When SrSn<sub>2</sub>NiF<sub>8</sub> (#10) is calculated with HISS, the average electron effective mass is 0.68 m_0.
When Al<sub>5</sub>InN<sub>6</sub> (#10) is calculated with DFT-PBEsol (remark: doubtful), the average electron effective mass is 0.36 m_0.
We ran r2SCAN+D3(BJ) on C<sub>4</sub>O<sub>2</sub>Se<sub>4</sub> (#14) (lattice fixed to that of C<sub>4</sub>O<sub>2</sub>S<sub>4</sub>) and found that its average electron effective mass is 1.83 m_0.
We ran mBEEF on monoclinic benzene (C6H6) (P21/c) (at 1.5 GPa) and found that its average electron effective mass is 1.37 m_0.
We ran SCAN+rVV10 on β-cristobalite SiO2 (I-42d) (-1.2% biaxial strain in the (100) plane) and found that its average electron effective mass is 0.53 m_0. In the lab, SiO2 (amorphous) shows an electron mass of 0.5 m_e (film, tunnelling effective mass, thermally grown thin oxide, Fowler-Nordheim tunnelling).
When RbKSrCr2O8 (R3m) (+4.5% biaxial strain in the (0001) plane, other dimensions held) is calculated with hybrid DFT (HSE06), the average electron effective mass is 2.74 m_0.
We ran v2-sregTM on Zn2Pb2SSe2Te (Amm2) and found that its average electron effective mass is 0.34 m_0.
We ran hybrid DFT (HSE06) on MgVO<sub>3</sub> (#63) (+2.4% (100) biaxial strain, out-of-plane dimension fixed) and found that its average electron effective mass is 2.05 m_0.
We ran DFT-PBEsol on Rb<sub>2</sub>PdH<sub>6</sub> (#225) (-1% (001) biaxial strain) (remark: doubtful) and found that its average electron effective mass is 0.70 m_0.
We ran LDA+SOC on Kr (#225) (at 4 GPa) and found that its average electron effective mass is 0.36 m_0. Experiment gives Kr (solid, Fm-3m) at ambient pressure an electron mass of 0.5 m_e (from Wannier series of methyl iodide impurity, impurity absorption spectra).
We ran DFT (r2SCAN) on Ag2CdSiSe3Te (Cm) (at 1.5 GPa) and found that its average electron effective mass is 0.12 m_0.
We ran vdW-DF-C09 on Rb3NbO4 (I-42m) and found that its average electron effective mass is 0.56 m_0.